Simulation summary

| Compound | Symmetry | System | Method | Result |
|---|---|---|---|---|
| InAg5 | R32 | - | r²SCAN | unit-cell edge length a 5.092 Å; c-axis lattice parameter 14.42 Å; calculated density 10.07 g/cm^3; ⟨d_NN⟩ 2.936 Å; mean separation ⟨d⟩ between silver and its 12 closest neighbors 2.941 Å |
| SnCu2LaSb | Cmme | Cu-site Zn (ZnCu) (5-fold site), 1 in 12 | r²SCAN | unit-cell edge length a 6.409 Å; b-axis length 6.341 Å; c-axis lattice parameter 10.69 Å; average of the 5 shortest interatomic distances from the doping site 2.699 Å; change in average atomic volume 0.966 % |